Calculated properties

r2SCAN+rVV10 predicts that HCOOH adsorbed on an amorphous SiO2 surface with 2.1 –OTMS and 2.1 OH per nm² (coverage 0.69 per nm², intact) (remark: distant slab atoms move, so it may depend on the cell's size; one small patch, and a learned potential made the glass; the surface is metastable, as it has a lower form; at best metastable, as a reacted form is lower in r2SCAN+rVV10) has an E_def,surf of 0.19 eV, a molecular deformation energy on adsorption of 0.03 eV, an interaction energy of the deformed adsorbate and surface of -0.92 eV, a dispersion component of the adsorption energy from the nonlocal correlation functional of -0.24 eV, a change in zero-point energy upon adsorption of 0.05 eV and a harmonic wavenumber of the highest-frequency adsorbate mode of 3426 cm^-1.
r²SCAN gives an interstitial H2 molecule in amorphous InGaZnO4 of low density (5.53 g/cm³) (remark: a learned potential made the glass; not checked against measurements) a scatter (one standard deviation) among sites beside voids of the barrier for the easiest single jump of H2 to another position in charge state 0 of 0.23 eV and a spread (1σ) over sites adjacent to voids in the lowest elementary-step barrier for H2 cleavage into one cation-bound H and a hydroxyl at charge 0 of 0.25 eV.